Formula & Space group & Case & Method & Remark & Result \\
\hline
intermetallic Ta4Ag & I4/m & - & r²SCAN+SOC & - & average volume per atom 18.0 Å3/atom \\
LiCo2IO6 & R3 & +1.5% biaxial strain in the (10-10) plane, other dimensions held & HSE06 & - & ⟨d_NN⟩ 1.946 angstrom; shortest center-to-vertex distance in the Li coordination polyhedron 2.177 angstrom; longest Li–X distance (X = first-shell neighbor) 2.212 angstrom \\
scandium ruthenium aluminum oxide (Sc2RuAlO6) & R-3 & - & MACE-MPA-0 (machine-learned potential) & - & elastic constant C44 68.32 GPa; Hill-averaged Poisson ratio 0.320; longitudinal wave velocity of the polycrystalline aggregate 7.142 km s⁻¹; polycrystalline shear wave velocity 3.677 km s⁻¹; Debye temperature from elastic constants 555.7 K \\
BaC4O4 & I4_1/amd & - & PBEsol & doubtful & hole conductivity effective mass (directional harmonic mean) 2.403 m_e \\
barium calcium manganese oxide (BaCaMnO4) & I4mm & in the BaSrMnO4 lattice & HSE06 & - & ⟨d_NN⟩ 2.082 angstrom; average Ca-site bond length (9 nearest neighbors) 2.631 angstrom \\
SnAt2 & R-3m & - & LDA & - & average volume per atom 40.8 Å3/atom \\
CuInGa4Se8 & P-42m & - & PET-OMAD-S (machine-learned potential) & - & lowest optical-branch frequency at the BZ center (negative for an imaginary mode) 50.64 cm-1 \\
Nb2Co2GaP & I-42d & - & r²SCAN & - & E_form -0.60 eV/atom \\
intermetallic GdGa2 & P6/mmm & under uniaxial strain of +3% in the [1-100] direction & PBEsol+SOC & - & electronic density of states near the Fermi level (within about 0.2 eV) 0.597 states/eV per atom; largest single-site spin moment (m_max) 6.803 μ_B; maximum absolute m_orb over all atomic sites 0.040 μ_B \\
ordered SrTe0.5Se0.5 & P4/mmm & - & evGW0@r²SCAN & - & calculated smallest valence-to-conduction band gap at the same k-point 2.152 eV \\
CsUAgSe3 & Cmcm & - & HSE06 & - & largest single-site spin moment (m_max) 1.952 μ_B \\
cubic perovskite KYbF3 & Pm-3m & - & r²SCAN & doubtful & hole conductivity effective mass (directional harmonic mean) 1.236 m_e \\